First-principles data

Q: What does DFT-PBE give for Cs₄Pd₂Sn₉ intermetallic (space group I4mm, No. 107)?
A: The E_form is -0.31 eV atom⁻¹.

Task: estimate the DFT (r2SCAN) result for the potassium manganese rhodium sulfide KMnRhS₃ (space group Cmcm, No. 63).
Answer: max. atomic moment 3.70 Bohr magnetons, magnetic polarization J 0.00 T and FM stabilisation energy against the most favourable competing order -144 meV per magnetic atom

Task: estimate the r2SCAN+U result for the calcium lanthanum iron oxide CaLaFeO₄ (space group Aem2, No. 39).
Answer: cell volume per atom 13.1 Å^3/atom

Q: What does r2SCANh give for the sodium platinum sulfide Na₂PtS₂ (space group Cmc2₁, No. 36)?
A: The cell volume per atom is 19.9 Å^3/atom.